the gas-phase silylation Ni(Me-amd)2 + SiH4 → Ni(Me-amd)(SiH3) + HMe-amd (HMe-amd: N,N'-dimethylacetamidine, Me-amd: N,N'-dimethylacetamidinate) was studied in PBE0-D3(BJ)//ωB97X-D3(BJ) (remark: not checked against measurements), where its reaction enthalpy at 298 K equals 98.3 kJ/mol. An O atom (bonded to 3 In and 1 Ga; 3.83 Å from the defect) at an O vacancy with one H 2.9 Å away (charge -1; as H on metal; the missing O was bonded to 2 In, 1 Ga and 1 Zn; the metals nearest to the vacant site are Ga at 1.6 Å, In at 1.9 Å, Zn at 2.3 Å, In at 2.3 Å and Zn at 3.0 Å) in amorphous 2:1:1 indium-gallium-zinc oxide was studied in HSE06 on r2SCAN geometries (remark: such values missed their lab check; a learned potential made the glass; it may ionize in a larger cell; metals trap two of the electrons, and in HSE06 such forms are almost never as stable as charge +1), where its quadrupole coupling C_Q of ¹⁷O equals 3.10 MHz. Within HSE06 on r2SCAN geometries, an O atom (bonded to 2 Ga and 1 Zn; 2.84 Å from the defect) at an O vacancy (charge 0; the missing O was bonded to 3 Ga; nearest metals Ga at 1.5 Å, Ga at 1.7 Å, Ga at 2.5 Å, Ga at 3.3 Å and Ga at 3.5 Å) in amorphous 1:4:1 indium-gallium-zinc oxide (remark: such values missed their lab check; a learned potential made the glass) is found to have a quadrupole coupling C_Q of ¹⁷O of 4.49 MHz. An O atom (bonded to 3 Zr at 2.01 to 2.19 Å; 2.5 Å from the defect's centre; 0.7 Å into the amorphous ZrO2 from the interface) at an O vacancy (charge 0; 1.9 Å into the amorphous ZrO2 from the interface) in a stack of a-ZrO₂/a-Al₂O₃ stack was studied in PBEsol ΔSCF on HSE06 geometries (remark: atoms' shifts narrowly missed their lab check; one small model of the interface), where its core-level O 1s binding-energy shift (relative to the same atom without the defect) equals 0.05 eV, its initial-state part of the O 1s shift (relative to the same atom without the defect) equals 0.17 eV and its final-state (screening) part of the O 1s shift (relative to the same atom without the defect) equals -0.12 eV. Within PBEsol ΔSCF on r2SCAN geometries, Zn_Ga-Hf_Ga in monoclinic gallium oxide (charge 0, on the Ga site with 6 O at 1.94 to 2.07 Å, atom: Hf with 6 O at 1.97 to 2.19 Å, part of the defect) (remark: such values missed their lab check, which had only other elements; the frozen core may make Hf's shifts 10 to 20% too large) is found to have a core-level Hf 4f binding-energy shift (relative to Hf on Ga's site at charge +1) of -0.54 eV. the aqueous complexation reaction [Zr(C₅H₇O₂)(OH)(H₂O)₄]2+ + C₅H₈O₂ = [Zr(C₅H₇O₂)₂(H₂O)₄]2+ + H₂O (ligand, in any protonation state: acetylacetonate) was studied in r2SCAN-D4/SMD//B3LYP-D4 with 12 explicit outer waters (remark: not checked against measurements, and ωB97M-V/SMD's mean absolute error on binding constants is 2.5 log units), where its log10 of the equilibrium constant at 25 °C equals 8.8. A Ni atom (in a molecule with no bond to the surface; bonded to 4 O) of intact adsorbed Ni(acac)2 on silanol-terminated SiO₂ (α-cristobalite, (101) face) with 4.9 single ≡Si–OH sites per nm² (surface coverage 0.61 nm⁻²) was studied in r2SCAN ΔSCF on r2SCAN+rVV10 geometries (remark: its lab check passed, but had no case like this; its calibration, in a metal, may not carry over; functionals disagree widely; less sure for a transition metal in a compound), where its core-level Ni 2p3/2 binding energy (from the vacuum level of the adsorbate-free surface, calibrated to one measured line) equals 860.56 eV. Within HSE06 on r2SCAN+rVV10 geometries, layered hexagonal (held flat) AlN with Zn on 16.7% of the cation sites and Si on 16.7% of the cation sites (clamped to the wurtzite phase's (0001) plane at -2% biaxial strain, one quasi-random Al32Zn8Si8N48 cell) (remark: this method missed its lab check) is found to have a calculated band gap (counting any defect levels) of 3.54 eV.